DFT results

formula & space group & case & theory & result \\
\hline
ordered Mn₂Ga₀.₅Al₀.₅(100) surface & Cmmm & 7.8 Å thick & HISS & theoretical E_gap 0.00 eV \\
LiSc2NbN4 & Fmm2 & - & r2SCAN+D3(BJ) & average electron effective mass 0.53 m_e \\
TiSnS₃Se(110) surface & Imm2 & 15.1 Å thick & GGA-PBEsol & theoretical E_gap 0.43 eV \\
In3P2As & Cc & - & GGA-PBEsol & modulus of rigidity (Hill average) 30.42 GPa; E_VRH 78.71 GPa; Poisson's ratio (Voigt–Reuss–Hill average) 0.294; empirical-model Hv 4.593 GPa; longitudinal acoustic velocity (polycrystalline average) 4.529 km/s \\
FeZn2 & Cmcm & (001) surface, 10.5 Å film & GGA-PBEsol & average DOS within approximately ±0.2 eV of the Fermi level 0.622 states/eV per atom; largest single-site spin moment (m_max) 2.471 Bohr magnetons \\
TiWMoAl & F-43m & - & r²SCAN & average DOS within approximately ±0.2 eV of the Fermi level 1.062 states/eV per atom; mean Fermi velocity ⟨vF⟩ 2.581 10⁵ m/s \\
Ag2CdGeSTe3 & Cm & - & HSE & mean atomic volume 29.8 Å³ per atom \\
Zr2Ni4ZnAl & P-3m1 & (10-10) surface, 10.5 Å film & HISS & theoretical E_gap 0.00 eV \\